With r2SCAN, we obtain for ordered Rb$_{0.5}$K$_{0.5}$TaTeO$_{6}$ (space group Imm2, #44) a formation energy per atom of -2.14 eV per atom.
With r2SCAN, we obtain for Al1 F3 (space group Fd$\bar{3}$m, #227) a formation energy per atom of -3.85 eV per atom. Measurements on Al1 F3 (R-3c) find a formation enthalpy of -1504 kJ/mol, or -3.897 eV/atom (298 K).
With r2SCAN, we obtain for C2 Mo1 Ta1 (space group P4/mmm, #123) a formation energy per atom of -0.26 eV per atom.
Calculations on Mn2 O3 (space group C2/c, #15) with HSE06 yield a formation energy per atom of -1.86 eV per atom. Measurements on Mn2 O3 (cubic, Ia-3) find a formation enthalpy of -971.1 kJ/mol (293 K).
With r2SCAN, we obtain for Al1 Nb1 O4 (space group I4$_{1}$md, #109) a formation energy per atom of -3.03 eV per atom.
Calculations on B1 Ti1 Tl1 (space group Cmcm, #63) with r2SCAN yield a formation energy per atom of -0.39 eV per atom.
Calculations on Mn4 Rh3 Te4 (space group P$\bar{4}$3m, #215) with r2SCAN yield a formation energy per atom of -0.44 eV per atom.
With r2SCAN, we obtain for Au2 Ca1 Ge2 (space group I4/mmm, #139) a formation energy per atom of -0.46 eV per atom.
With PBEsol, we obtain for As1 Ba3 O4 Ru1 Sc1 (space group P4/nmm, #129) a formation energy per atom of -2.44 eV per atom.
Calculations on Cu1 In1 S3 Zr1 (space group Cmcm, #63) with r2SCAN yield a formation energy per atom of -1.11 eV per atom.
Calculations on Co1 Sn2 (space group I4/mcm, #140) with r2SCAN yield a formation energy per atom of 0.12 eV per atom.
With r²SCAN+rVV10, we obtain for Nb5 Se19 Sn9 (space group Amm2, #38) (spin polarization neglected) a formation energy per atom of -0.69 eV per atom.